DFT results

ZnHgS2 (010) surface [Pna21], t_film = 15.9 Å
functional: DFT-r2SCAN
surface energy: 0.33 J/m^2

Zn4YCa (100) surface [Immm], t_film = 6.6 Å
functional: DFT-PBEsol
surface energy: 1.25 J/m^2

Ir2Mg (10-10) surface [P63/mmc], t_film = 13.4 Å
functional: DFT-r2SCAN
surface energy: 2.00 J/m^2

Pt7Ni2 [P-31m], (11-20) surface, 9.4 Å film
functional: r2SCAN+rVV10
remark: doubtful: it includes the strain energy of another functional's geometry
surface energy: 2.41 J/m^2

Zn2RuSc2 (110) surface [I4/mmm], t_film = 9.1 Å
functional: DFT-PBEsol
surface energy: 1.50 J/m^2

BSi2As [I-42d], (110) surface, 5.4 Å film
functional: DFT-HSE06
remark: doubtful: it includes the strain energy of another functional's geometry
surface energy: 1.68 J/m^2

lead disulfide (100) surface [Pnnm], t_film = 10.8 Å
functional: MACE-MPA-0 (machine-learned potential)
surface energy: 0.35 J/m^2

aluminium diboride (10-11) surface [P6/mmm], t_film = 10.2 Å
functional: DFT (LDA)
remark: doubtful: it includes the strain energy of another functional's geometry
surface energy: 1.85 J/m^2

Y6Sb5Se (010) surface [C2/m], t_film = 6.4 Å
functional: DFT-r2SCAN
surface energy: 1.23 J/m^2

PdRu5Zr6 (001) surface [Immm], t_film = 13.8 Å
functional: DFT-PBEsol
surface energy: 2.16 J/m^2

TaZr2Ge2 (101) surface [P4/mbm], t_film = 9.9 Å
functional: HISS
remark: doubtful: it includes the strain energy of another functional's geometry
surface energy: 2.51 J/m^2

ZrPtSi [P-62m], (10-10) surface, 3.8 Å film
functional: DFT-r2SCAN
surface energy: 2.16 J/m^2

CaIn2 [P63/mmc], (11-20) surface, 7.3 Å film
functional: vdW-DF
remark: doubtful: it includes the strain energy of another functional's geometry
surface energy: 0.64 J/m^2

Al3Cu2NiHf2Sc (010) surface [Amm2], t_film = 11.1 Å
functional: r2SCAN+rVV10
remark: doubtful: it includes the strain energy of another functional's geometry
surface energy: 2.48 J/m^2

AlGaGe (110) surface [F-43m], t_film = 8.8 Å
functional: DFT-r2SCAN
surface energy: 0.68 J/m^2

GaAu2MgBa (100) surface [I-4m2], t_film = 8.9 Å
functional: PET-MAD-S 1.6 (machine-learned potential)
surface energy: 0.83 J/m^2

Au2NiSc3 (10-10) surface [P-3m1], t_film = 8.0 Å
functional: HSEsol
remark: doubtful: it includes the strain energy of another functional's geometry
surface energy: 1.45 J/m^2

YRu2 [P63/mmc], (10-10) surface, 13.5 Å film
functional: MS1
remark: doubtful: it includes the strain energy of another functional's geometry
surface energy: 2.01 J/m^2

Hf4VN4 [I4/m], (110) surface, 19.5 Å film
functional: DFT-HSE06
remark: doubtful: it includes the strain energy of another functional's geometry
surface energy: 2.86 J/m^2

GaPt8 (110) surface [I4/mmm], t_film = 11.7 Å
functional: DFT-PBEsol
surface energy: 2.18 J/m^2

beta-SrHN (010) surface, t_film = 3.9 Å
functional: DFT-r2SCAN
surface energy: 0.63 J/m^2

Ga2NiCa (110) surface [Cmcm], t_film = 11.2 Å
functional: SevenNet-l3i5 (machine-learned potential)
surface energy: 0.84 J/m^2

PtMnF6 (10-10) surface [R-3], t_film = 6.0 Å
functional: PET-OMat-S (machine-learned potential)
remark: not the ground state
surface energy: 0.55 J/m^2

CoIrLa6 (10-10) surface [R-3], t_film = 5.9 Å
functional: DFT-PBEsol
surface energy: 0.54 J/m^2

GaRu4Ti5 (110) surface [P4/mmm], t_film = 8.7 Å
functional: DFT-PBEsol
surface energy: 2.47 J/m^2

Pb4SnS4Te [R3m], (11-20) surface, 8.5 Å film
functional: DFT (LDA)
remark: doubtful: it includes the strain energy of another functional's geometry
surface energy: 0.50 J/m^2

GaIn2Ba (010) surface [Amm2], t_film = 10.1 Å
functional: HSEsol
remark: doubtful: it includes the strain energy of another functional's geometry
surface energy: 0.56 J/m^2

IrSiTe [P21/c], (100) surface, 11.5 Å film
functional: DFT-HSE06
surface energy: 0.89 J/m^2

rhombohedral polonium (10-10) surface, t_film = 9.6 Å
functional: PET-MAD-S 1.6 (machine-learned potential)
surface energy: 0.31 J/m^2

Pt3Co (11-20) surface [R-3m], t_film = 6.8 Å
functional: DFT-HSE06
remark: doubtful: it includes the strain energy of another functional's geometry
surface energy: 2.15 J/m^2

tellurium (0001) surface [P3121], t_film = 6.0 Å
functional: PET-OMAD-S (machine-learned potential)
surface energy: 0.25 J/m^2

SnGeBi2Se5 (010) surface [Cm], t_film = 5.8 Å
functional: DFT-PBEsol
surface energy: 0.16 J/m^2